GaN (gallium mononitride), Si$_\text{Ga}$–V$_\text{Ga}$ complex, charge 0, C1 symmetry / PBEsol at r2SCAN's lattice (remark: the ground state's spin is unsure) / bond length Si-N (the shortest at the defect) 1.703 Å